| compound | symmetry | system | functional | remark | result |
|---|---|---|---|---|---|
| one Co atom on free-standing monolayer h-BN with a single B vacancy, at 2% biaxial tension | - | - | r²SCAN+rVV10 | this method missed its lab check | E_bind at the most favourable binding site, free-atom reference, positive when bound 8.26 eV; relative energy of the permeation transition state (reference: isolated atom) -8.13 eV; most favorable site energy measured from bulk cobalt -3.36 eV; E_f of the penetration transition state (μ_Co = bulk Co) -3.23 eV; relative energy of the deepest site (zero: adatom on pristine sheet) -7.43 eV; transition-state energy for passing through the sheet, relative to an adatom on the pristine sheet -7.29 eV |
| CuAu-ordered GaAlAs2 | P-4m2 | Zn on Ga's site, an ordered alloy | r²SCAN with HSE06 band edges + a hydrogenic model with r²SCAN's band mass | this method missed its lab check | ε(−/0) − E_v 0.04 eV; E_c − ε(−/0) 1.81 eV |
| Al(CH3)2 adsorbed on Al/Ir-terminated IrAl(110) | - | - | r²SCAN+rVV10//rev-vdW-DF2 | the same calculation in rev-vdW-DF2 missed its lab check | formation energy with Al(s), CH4(g) and H2(g) as reference states -0.64 eV |
| borophosphosilicate glass with a 3:2:14 molar ratio of boron to phosphorus to silicon (model composition Si28B6P4O75) | - | one H2O molecule, at one cell's lowest site, centred 2.81 Å from the nearest atom of the undisturbed glass, closest contact H to O 1.88 Å | PBE0-D3(BJ) on r²SCAN+rVV10 geometries | not checked against measurements; the glass is a bond-switching model | energy of solution from the gas phase (negative if energetically favourable) -0.60 eV |